Calculated properties

crystal & method & remark & result \\
\hline
a-SbPSeS (atomic ratio Sb:P:Se:S = 37:15:26:22) & r2SCAN with HSE06's shift & a learned potential made the glass & refractive index at 1550 nm 3.364 \\
a-GeAsS (atomic ratio Ge:As:S = 24:46:30) & DFT (r2SCAN) & a learned potential made the glass & static dielectric constant 12.7 \\
a-BC:H (15 at.% B, 39 at.% C and 46 at.% H, mass density 2.179 g cm⁻³) & r2SCAN with HSE06's shift & a learned potential made the glass; this method failed a lab check: refractive index & refractive index at 633 nm 2.382 \\
amorphous Sb18Ge15Se67 & r2SCAN with HSE06's shift & a learned potential made the glass; this method failed a lab check: Tauc gap, between like materials & calculated Tauc gap 1.62 eV \\
a-Al–Y–O (26.4 at.% Al, 13.6 at.% Y and 60 at.% O) & DFT (r2SCAN) & a learned potential made the glass & formation energy -3.374 eV/atom \\
amorphous Ta54Hf46 oxide & r2SCAN with HSE06's shift & a learned potential made the glass & calculated Tauc gap 4.84 eV; refractive index at 633 nm 2.098 \\
a-Si–Sr–Ca–O (28.6 at.% Si, 4.3 at.% Sr, 2.9 at.% Ca and 64.3 at.% O) & r2SCAN+rVV10 & a learned potential made the glass & density 2.672 g/cm³; Young's modulus 67.1 GPa; mean coordination of the cations 4.47; mean bond length 1.885 Å; formation energy -3.04 eV/atom \\
a-Hf–Ti–Si–O (19.3 at.% Hf, 12 at.% Ti, 2 at.% Si and 66.7 at.% O) & r2SCAN with HSE06's shift & a learned potential made the glass & calculated Tauc gap 4.29 eV; refractive index at 633 nm 2.186 \\
a-Si–La–Al–O (21.4 at.% Si, 8.9 at.% La, 5.4 at.% Al and 64.3 at.% O) & a learned potential & - & density 3.390 g/cm³; number density 67.73 atoms/nm³; mean coordination of the cations 4.752 \\
a-Al–Si–Ba–O (18.2 at.% Al, 13.5 at.% Si, 7 at.% Ba and 61.3 at.% O) & r2SCAN+rVV10 & a learned potential made the glass & density 3.235 g/cm³; Young's modulus 73.0 GPa; mean coordination of the cations 4.75; mean bond length 2.044 Å; formation energy -3.17 eV/atom \\
a-GeSbSe (atomic ratio Ge:Sb:Se = 13:39:48) & r2SCAN+rVV10 & a learned potential made the glass & density 5.221 g/cm³; Young's modulus 23.1 GPa; mean coordination 2.79; mean bond length 2.635 Å; formation energy -0.114 eV/atom \\
amorphous Zn75Ga25 oxide & r2SCAN with HSE06's shift & a learned potential made the glass & refractive index at 633 nm 2.005 \\
a-Al–La–O–N (32.9 at.% Al, 9.8 at.% La, 43.5 at.% O and 13.7 at.% N) & r2SCAN with HSE06's shift & a learned potential made the glass & refractive index at 633 nm 1.895 \\
a-Si–Sr–B–Al–O (13.1 at.% Si, 11.5 at.% Sr, 8.3 at.% B, 6.7 at.% Al and 60.3 at.% O) & r2SCAN with HSE06's shift & a learned potential made the glass & calculated Tauc gap 6.38 eV; refractive index at 633 nm 1.600 \\
amorphous cobalt-iron-zirconium-boron (57 at.% Co, 28 at.% Fe, 7 at.% Zr and 8 at.% B) & DFT (r2SCAN) & a learned potential made the glass & density 8.092 g/cm³; mean coordination 12.4; mean bond length 2.544 Å; formation energy 0.0106 eV/atom \\
a-Al–La–Si–O (19.1 at.% Al, 9.9 at.% La, 9.2 at.% Si and 61.8 at.% O) & a learned potential & - & density 3.812 g/cm³; number density 73.11 atoms/nm³; mean coordination of the cations 4.935 \\